Computed values

Crystal  Space group  Method  Result
Mg₂Pd₅ZnB₂  P4/mbm, no. 127  r2SCAN  imaginary part of the interband dielectric function at 0.5 eV 80; imaginary part of the interband dielectric function at 0.75 eV 55; imaginary part of the interband dielectric function at 1 eV 39; imaginary part of the interband dielectric function at 1.25 eV 40; imaginary part of the interband dielectric function at 1.5 eV 20; imaginary part of the interband dielectric function at 2 eV 9.6
Ca₄AuBi  P2₁/m, no. 11  r2SCAN  imaginary part of the interband dielectric function at 3 eV 9.6; imaginary part of the interband dielectric function at 5 eV 5.1
SrCaCu₂Si₂  P3̄m1, no. 164  r2SCAN  imaginary part of the interband dielectric function at 0.5 eV 3.5; imaginary part of the interband dielectric function at 0.75 eV 3.2; imaginary part of the interband dielectric function at 1 eV 24; imaginary part of the interband dielectric function at 1.25 eV 28; imaginary part of the interband dielectric function at 1.5 eV 17; imaginary part of the interband dielectric function at 2 eV 8.7
MgCoRu₂C  P4/mmm, no. 123  r2SCAN  imaginary part of the interband dielectric function at 0.5 eV 43; imaginary part of the interband dielectric function at 0.75 eV 47; imaginary part of the interband dielectric function at 1 eV 39; imaginary part of the interband dielectric function at 1.25 eV 33; imaginary part of the interband dielectric function at 1.5 eV 25; imaginary part of the interband dielectric function at 2 eV 20
BaPt₂ZnSn  I4̄m2, no. 119  r2SCAN  imaginary part of the interband dielectric function at 3 eV 9.9; imaginary part of the interband dielectric function at 5 eV 5.0
ScPd6Au5  Immm  r2SCAN  imaginary part of the interband dielectric function at 3 eV 13; imaginary part of the interband dielectric function at 5 eV 5.7
LaZnIn₂  Cmcm, no. 63  r2SCAN  imaginary part of the interband dielectric function at 0.5 eV 56; imaginary part of the interband dielectric function at 0.75 eV 43; imaginary part of the interband dielectric function at 1 eV 39; imaginary part of the interband dielectric function at 1.25 eV 38; imaginary part of the interband dielectric function at 1.5 eV 34; imaginary part of the interband dielectric function at 2 eV 28
Sr₂Cu₃AgGe₄  P4̄m2, no. 115  r2SCAN  imaginary part of the interband dielectric function at 0.5 eV 60; imaginary part of the interband dielectric function at 0.75 eV 33; imaginary part of the interband dielectric function at 1 eV 28; imaginary part of the interband dielectric function at 1.25 eV 24; imaginary part of the interband dielectric function at 1.5 eV 16; imaginary part of the interband dielectric function at 2 eV 7.9
Sc₄NiRh₂  R3̄m, no. 166  r2SCAN  imaginary part of the interband dielectric function at 0.5 eV 36; imaginary part of the interband dielectric function at 0.75 eV 32; imaginary part of the interband dielectric function at 1 eV 36; imaginary part of the interband dielectric function at 1.25 eV 28; imaginary part of the interband dielectric function at 1.5 eV 23; imaginary part of the interband dielectric function at 2 eV 13
LaMg₁₁Zn  C2/m, no. 12  r2SCAN  imaginary part of the interband dielectric function at 3 eV 8.3; imaginary part of the interband dielectric function at 5 eV 1.5
ScTiGa₂  P4/mmm, no. 123  r2SCAN  imaginary part of the interband dielectric function at 3 eV 16; imaginary part of the interband dielectric function at 5 eV 12
V₂Ru₃Pt₃  Pmmm, no. 47  r2SCAN  imaginary part of the interband dielectric function at 0.5 eV 71; imaginary part of the interband dielectric function at 0.75 eV 73; imaginary part of the interband dielectric function at 1 eV 71; imaginary part of the interband dielectric function at 1.25 eV 67; imaginary part of the interband dielectric function at 1.5 eV 63; imaginary part of the interband dielectric function at 2 eV 50
ZrIn  P4/mmm  r2SCAN  imaginary part of the interband dielectric function at 0.5 eV 19; imaginary part of the interband dielectric function at 0.75 eV 15; imaginary part of the interband dielectric function at 1 eV 13; imaginary part of the interband dielectric function at 1.25 eV 21; imaginary part of the interband dielectric function at 1.5 eV 19; imaginary part of the interband dielectric function at 2 eV 16
AcAu₂In₂  I4/mmm, no. 139  r2SCAN  imaginary part of the interband dielectric function at 0.5 eV 60; imaginary part of the interband dielectric function at 0.75 eV 34; imaginary part of the interband dielectric function at 1 eV 27; imaginary part of the interband dielectric function at 1.25 eV 16; imaginary part of the interband dielectric function at 1.5 eV 17; imaginary part of the interband dielectric function at 2 eV 16
Y₈ZnP₃Te₄  R3̄m, no. 166  r2SCAN+rVV10  imaginary part of the interband dielectric function at 3 eV 8.1; imaginary part of the interband dielectric function at 5 eV 9.5
Y₅RuZn₄  P4/mmm, no. 123  r2SCAN  imaginary part of the interband dielectric function at 3 eV 12; imaginary part of the interband dielectric function at 5 eV 7.0
Hf₂In  P6₃/mmc, no. 194  r2SCAN  imaginary part of the interband dielectric function at 0.5 eV 24; imaginary part of the interband dielectric function at 0.75 eV 17; imaginary part of the interband dielectric function at 1 eV 21; imaginary part of the interband dielectric function at 1.25 eV 27; imaginary part of the interband dielectric function at 1.5 eV 24; imaginary part of the interband dielectric function at 2 eV 17
Fe₃GaAl  R3̄m, no. 166  r2SCAN  imaginary part of the interband dielectric function at 3 eV 11; imaginary part of the interband dielectric function at 5 eV 7.8
Zr₂BS MAX phase  -  r2SCAN  imaginary part of the interband dielectric function at 3 eV 11; imaginary part of the interband dielectric function at 5 eV 8.5
Au₄In  C2/m, no. 12  r2SCAN  imaginary part of the interband dielectric function at 0.5 eV 29; imaginary part of the interband dielectric function at 0.75 eV 26; imaginary part of the interband dielectric function at 1 eV 34; imaginary part of the interband dielectric function at 1.25 eV 14; imaginary part of the interband dielectric function at 1.5 eV 11; imaginary part of the interband dielectric function at 2 eV 10
CaRhIn₄  Cmcm, no. 63  r2SCAN  imaginary part of the interband dielectric function at 3 eV 11; imaginary part of the interband dielectric function at 5 eV 5.3
SrNi₄In₆  I4̄2m, no. 121  r2SCAN  imaginary part of the interband dielectric function at 0.5 eV 25; imaginary part of the interband dielectric function at 0.75 eV 24; imaginary part of the interband dielectric function at 1 eV 29; imaginary part of the interband dielectric function at 1.25 eV 37; imaginary part of the interband dielectric function at 1.5 eV 28; imaginary part of the interband dielectric function at 2 eV 28
Mg2NbRh5B2  P4/mbm  r2SCAN  imaginary part of the interband dielectric function at 3 eV 18; imaginary part of the interband dielectric function at 5 eV 9.0
ordered Hf₁.₅Zr₀.₅Si  Fmm2, no. 42  r2SCAN  imaginary part of the interband dielectric function at 3 eV 17; imaginary part of the interband dielectric function at 5 eV 8.2